Li2Ba3PaO6 [P-3m1] | r2SCAN | ε1 at 633 nm: 3.2 | imaginary part of the dielectric function at 633 nm: 0.18
rhombohedral Mg4NiAg2 [R-3m] | r2SCAN | ε1 at 633 nm: -12 | imaginary part of the dielectric function at 633 nm: 15
tetragonal Mn6Sn2CN [P4/mmm] | r2SCAN | ε1 at 633 nm: -0.70 | imaginary part of the dielectric function at 633 nm: 17
hexagonal TbPtSn [P-62m] | r2SCAN | ε1 at 633 nm: 2.1 | imaginary part of the dielectric function at 633 nm: 21
tetragonal HfZrTiNb [P4mm] | r2SCAN | ε1 at 633 nm: -4.5 | imaginary part of the dielectric function at 633 nm: 25
TiRhPdAu [Pmmm] | r2SCAN | ε1 at 633 nm: 9.1 | imaginary part of the dielectric function at 633 nm: 52
monoclinic Y2WCoSi2C [Cm] | r2SCAN | ε1 at 633 nm: 7.0 | imaginary part of the dielectric function at 633 nm: 18
telluronevskite (Bi3TeSe2) | r2SCAN+rVV10 | ε1 at 633 nm: 25 | imaginary part of the dielectric function at 633 nm: 22